DFT results

Task: estimate the TM result for NbMo₂Te₆ (C2/m, no. 12) (in the Mo₂VTe₆ lattice).
Answer: density of states within about 0.2 eV of the Fermi level 0.621 states/eV per atom, spin polarisation near the Fermi level 19.31 % and largest spin moment on one atom 0.194 μB

Task: estimate the PBEsol+DMFT result for C₁₀H₂CuF₁₂O₄ (P-1, no. 2) (under 3 GPa).
Answer: calculated band gap 2.57 eV

Task: estimate the DFT-PBEsol result for NbCsCl₃ (P6₃/mmc, no. 194).
Answer: volume 26.5 Å³ per atom

Q: What does hybrid DFT (HSE06) give for NiFe₇ (Pmmm, no. 47) (biaxially strained by -2.25% in the (001) plane)?
A: The density of states within about 0.2 eV of the Fermi level is 0.358 states/eV per atom, the spin polarisation near the Fermi level is -38.56 %, the largest spin moment on one atom is 3.236 μB, the energy relative to the unstrained cell is 4.875 meV/atom and the mean in-plane stress, positive in tension is -4.342 GPa.

Q: What does hybrid DFT (HSE06) give for Ba3La6CoCu2 (P-31m) (P-31m order with 33% unlike pairs)?
A: The density of states within about 0.4 eV of the Fermi level is 1.268 states/eV per atom.

Task: estimate the DFT (LDA) result for CP2OSe2 (P212121) (remark: doubtful: it includes the strain energy of another functional's geometry).
Answer: formation energy 0.53 eV per atom

Q: What does DFT-PBEsol give for MoW₃O₁₂ (Pmm2, no. 25) (biaxially strained by +0.5% in the (010) plane)?
A: The volume is 14.0 Å³ per atom.

Task: estimate the SevenNet-l3i5 (machine-learned potential) result for Sn₂Au₅Cu₅ (P2, no. 3) (under 10 GPa).
Answer: volume 15.3 Å³ per atom

Q: What does DFT (r2SCAN) give for IrNi3Ag4 (R3m)?
A: The density of states within about 0.2 eV of the Fermi level is 0.746 states/eV per atom, the spin polarisation near the Fermi level is -52.84 % and the largest spin moment on one atom is 0.823 μB.

Q: What does DFT-PBEsol give for AgMn₃Ti₈ (P4/mmm, no. 123)?
A: The density of states within about 0.4 eV of the Fermi level is 1.220 states/eV per atom.

Task: estimate the HSE06+D3(BJ) result for C2N4O4S3 (C2/c).
Answer: electron effective mass 3.08 electron masses

Q: What does PET-MAD-S 1.6 (machine-learned potential) give for Zn₂AgMgTe₄ (Ama2, no. 40)?
A: The shear modulus (Hill average) is 12.87 GPa, the Young's modulus (Hill average) is 35.06 GPa, the Poisson's ratio (Hill average) is 0.362, the longitudinal speed of sound in a polycrystal is 3.355 km/s, the transverse speed of sound in a polycrystal is 1.560 km/s and the elastic Debye temperature is 167.7 K.

Task: estimate the MVS result for chalcopyrite GaCuSe₂.
Answer: onset of strong absorption (10 per μm) 2.412 eV, reflectance at 589 nm 25.83 %, refractive index at 589 nm 3.055, extinction coefficient at 589 nm 0.184, refractive index at 193 nm 2.599 and extinction coefficient at 193 nm 1.865
In the lab, GaCuSe2 (I-42d) shows a refractive index of 2.72 (chalcopyrite).

Task: estimate the rMS-RPBEl result for VSn4 (I-42m) (+2% uniaxial strain along [100]).
Answer: magnetic moment 0.00 μB per atom

Q: What does SevenNet-0 (machine-learned potential) give for BaCo4O7 (P63/m) (remark: not the ground state)?
A: The lowest optical phonon at the zone centre (negative if imaginary) is -66.57 cm⁻¹.

Q: What does hybrid DFT (HSE06) give for Cu₂La₂Ba₂Se₃S₃ (Pm, no. 6) (biaxially strained by +3% in the (001) plane)?
A: The lattice constant a is 9.242 Å, the lattice constant b is 4.329 Å, the lattice constant c is 8.932 Å, the density is 4.829 g/cm³, the mean distance to the nearest neighbour is 2.716 Å and the shortest distance from Cu to its first shell of neighbours is 2.320 Å.